First-principles data

formula  symmetry  system  method  remark  result
Cu1 N2 Rb1 Ti1  P-4m2  -  LDA  doubtful: it includes the strain energy of another functional's geometry  formation energy per atom -0.77 eV/atom
AuCuSn8  C222  +3% shear strain between [100] and [001]  r²SCAN  -  elastic strain energy 2.073 meV/atom; stress in shear 0.890 GPa
Sn3SeTe2  P-3m1  -0.75% biaxial strain in the (0001) plane  PET-OMAD-S (machine-learned potential)  without LO-TO splitting  maximum zone-center phonon frequency (no LO-TO splitting) 137 1/cm
LaNi3B4O12  R32  -  revTPSS  -  density of states N(E) averaged over approximately EF ± 0.4 eV 0.254 states/eV per atom; near-EF spin polarization 97.39 %; maximum atom-resolved spin moment 0.914 Bohr magnetons